Calculated properties

| compound | case | method | result |
|---|---|---|---|
| InBi2SbSe6 | two-dimensional crystal | PBE0@PBE | calculated band gap Eg 1.93 eV |
| chalcopyrite GaCuSe2 | -1% [001] uniaxial strain | PBEsol+D3(BJ) | minimum optical phonon frequency ω_min at the Γ point (imaginary modes negative) 48.54 cm-1 |